tetragonal GaNi2Ti3 [#123]
functional: HISS
average DOS within approximately ±0.2 eV of the Fermi level: 0.532 states/eV per atom

tetragonal Ga2Fe2YC [#123], +3% biaxial strain in the (001) plane
functional: optB88-vdW
average DOS within approximately ±0.2 eV of the Fermi level: 0.885 states/eV per atom
E(ε) − E(0): 26.30 meV/atom
mean biaxial stress (tension positive): 9.525 GPa

rhombohedral Sn2AlLiO6 [#146]
functional: DFT-r2SCAN
electron effective mass m*: 0.34 m₀

trigonal Cd5Hg3S5Se3 [#156], on the lattice of Hg3Zn5S5Se3
functional: DFT-HSE06
calculated band gap: 1.02 eV